Calculated properties

r²SCAN gives Ag4 Ga3 Mg1 (space group C2/m) a Bader volume averaged over Mg sites of 6.1 Å³, a Bader volume averaged over Ag sites of 19.7 Å³ and a Bader volume averaged over Ga sites of 17.6 Å³.
r²SCAN gives Ca4 H12 Rh3 (space group Im-3m) a Bader volume averaged over Ca sites of 12.9 Å³, a Bader volume averaged over Rh sites of 18.3 Å³ and a Bader volume averaged over H sites of 7.1 Å³.
r²SCAN predicts that pyrochlore lutetium digermanate (space group Fd-3m) has a Bader volume averaged over Lu sites of 11.4 Å³, a Bader volume averaged over Ge sites of 6.1 Å³ and a Bader volume averaged over O sites of 11.9 Å³.
r2SCAN+rVV10 gives Y4GaI5 (space group C2/m) a Bader volume averaged over Y sites of 17.8 Å³, a Bader volume averaged over Ga sites of 36.2 Å³ and a Bader volume averaged over I sites of 45.4 Å³.
r2SCAN+U predicts that CsFePaO5 (space group C2/c) has a Bader volume averaged over Cs sites of 33.4 Å³, a Bader volume averaged over Fe sites of 9.8 Å³, a Bader volume averaged over Pa sites of 16.0 Å³ and a Bader volume averaged over O sites of 16.5 Å³.
r²SCAN gives S4 Ta2 Ti1 (space group C2/m) a Bader volume averaged over Ti sites of 10.2 Å³, a Bader volume averaged over Ta sites of 13.2 Å³ and a Bader volume averaged over S sites of 21.4 Å³.
r²SCAN predicts that Ca2 Ge1 Si2 (space group C2/m) has a Bader volume averaged over Ca sites of 14.7 Å³, a Bader volume averaged over Ge sites of 27.2 Å³ and a Bader volume averaged over Si sites of 28.3 Å³.
r²SCAN gives Cu2 La4 Pd5 (space group P2/m) a Bader volume averaged over La sites of 21.8 Å³, a Bader volume averaged over Pd sites of 23.8 Å³ and a Bader volume averaged over Cu sites of 18.9 Å³.